Calculated properties

1. FeTi2Ga2 in P4/mbm: PBEsol formation enthalpy -0.35 eV atom⁻¹
2. MgLaFe2Sb2 in P-3m1: WC (remark: doubtful) formation enthalpy -0.28 eV atom⁻¹